Simulation summary

Within PBEsol, GaN (wurtzite), Zn content 25% and Nb content 12.5% of cation sites (stress-free, one quasi-random Ga30Zn12Nb6N48 cell) (remark: not checked against measurements) is found to have an open-circuit LA velocity along c, vL^D of 6.98 km s⁻¹.
Within PBEsol, AlN (wurtzite), Be content 8.33% and Sn content 8.33% of cation sites (stress-free, one quasi-random Al40Be4Sn4N48 cell) is found to have an open-circuit LA velocity along c, vL^D of 9.82 km s⁻¹.
Within r2SCAN+rVV10, wurtzite AlN alloyed with La at 16.7% of the cation sites ((0001) film at +2% biaxial strain, one quasi-random Al40La8N48 cell) (remark: not checked against measurements) is found to have an open-circuit LA velocity along c, vL^D of 8.56 km s⁻¹.
Within r2SCAN, wurtzite AlN with Ca on 8.33% of the cation sites and Zr on 8.33% of the cation sites (stress-free, one quasi-random Al40Ca4Zr4N48 cell) is found to have an open-circuit LA velocity along c, vL^D of 9.52 km s⁻¹.
Within LDA, wurtzite ZnO with Ca on 16.7% of the cation sites (stress-free, one quasi-random Zn40Ca8O48 cell) (remark: not checked against measurements) is found to have an open-circuit LA velocity along c, vL^D of 6.11 km s⁻¹.
Within HSE06, wurtzite AlN with Mg on 25% of the cation sites and W on 8.33% of the cation sites (stress-free, one quasi-random Al32Mg12W4N48 cell) is found to have an open-circuit LA velocity along c, vL^D of 8.36 km s⁻¹.
indium-doped wurtzite AlN (16.7% of cation sites) with dopants filling consecutive basal planes in turn (stress-free, Al40In8N48 cell) was studied in r2SCAN, where its open-circuit LA velocity along c, vL^D equals 9.68 km s⁻¹.
Within r2SCAN+rVV10, wurtzite ZnO with Cd on 25% of the cation sites ((0001) film at -1% biaxial strain, one quasi-random Zn36Cd12O48 cell) (remark: not checked against measurements) is found to have an open-circuit LA velocity along c, vL^D of 6.01 km s⁻¹.
wurtzite AlN with In on 4.17% of the cation sites and Lu on 4.17% of the cation sites (stress-free, one quasi-random Al44In2Lu2N48 cell) was studied in HSE06, where its open-circuit LA velocity along c, vL^D equals 9.82 km s⁻¹.
AlN (wurtzite), Ca content 8.33% and Hf content 8.33% of cation sites ((0001) film at +2% biaxial strain, one quasi-random Al40Ca4Hf4N48 cell) was studied in r2SCAN+rVV10 (remark: not checked against measurements), where its open-circuit LA velocity along c, vL^D equals 8.57 km s⁻¹.
Within LDA, wurtzite GaN alloyed with La at 33.3% of the cation sites ((0001) film at -3% biaxial strain, one quasi-random Ga32La16N48 cell) (remark: not checked against measurements) is found to have an open-circuit LA velocity along c, vL^D of 5.93 km s⁻¹.
wurtzite AlN with Gd on 8.33% of the cation sites ((0001) film at -1% biaxial strain, one quasi-random Al44Gd4N48 cell) was studied in r2SCAN (remark: not checked against measurements), where its open-circuit LA velocity along c, vL^D equals 9.74 km s⁻¹.
wurtzite AlN alloyed with Sc at 16.7% of the cation sites (stress-free, one quasi-random Al40Sc8N48 cell) was studied in HSE06, where its open-circuit LA velocity along c, vL^D equals 9.86 km s⁻¹.
Within r2SCAN, wurtzite GaN alloyed with Lu at 33.3% of the cation sites ((0001) film at +3% biaxial strain, one quasi-random Ga32Lu16N48 cell) (remark: not checked against measurements) is found to have an open-circuit LA velocity along c, vL^D of 5.60 km s⁻¹.
Within r2SCAN, AlN (wurtzite), Be content 12.5% and Si content 12.5% of cation sites (stress-free, one quasi-random Al36Be6Si6N48 cell) is found to have an open-circuit LA velocity along c, vL^D of 10.97 km s⁻¹.
Within LDA, wurtzite GaN with Ge on 6.25% of the cation sites and compensating vacancies on 2.08% of the cation sites (stress-free, one quasi-random Ga44Ge3N48 cell) (remark: not checked against measurements) is found to have an open-circuit LA velocity along c, vL^D of 8.00 km s⁻¹.